substitutional Ni (on Si) at the (131) twin interface in Strukturbericht C54 TiSi2, 1.37 solute atoms per nm², with a the shortest axis and c the longest by RPBE (remark: not checked against measurements) → lowest segregation energy relative to the same kind of site in bulk TiSi2 (negative if bound) -1.08 eV